{"formula": "SnZnRhIr", "sg": "F-43m", "case": "(110) facet, 8.8 Å slab", "xc": "PBEsol", "N(E) within ~0.2 eV of EF [states/eV per atom]": 0.560}
{"formula": "Pd7V", "sg": "I4/mmm", "case": "(100) facet, 3.9 Å slab", "xc": "r²SCAN+rVV10", "N(E) within ~0.2 eV of EF [states/eV per atom]": 0.787}
{"formula": "InCuHf2", "sg": "I4/mmm", "case": "(100) facet, 11.0 Å slab", "xc": "r2SCAN", "N(E) within ~0.2 eV of EF [states/eV per atom]": 0.850}
{"formula": "Hf3Zn2In", "sg": "P4/mmm", "case": "(101) surface, 11.7 Å film", "xc": "HSE06", "N(E) within ~0.2 eV of EF [states/eV per atom]": 0.745}